{"formula": "hexagonal Nb-Co-In compound Nb₃Co₂In₃", "sg": "P6̄2m", "xc": "PET-OMat-S (machine-learned potential)", "lowest ω_opt(Γ) (< 0 if imaginary) [cm-1]": 91.40}
{"formula": "Zr3Zn", "sg": "Pmmm", "xc": "r2SCAN", "lowest ω_opt(Γ) (< 0 if imaginary) [cm-1]": 109.8}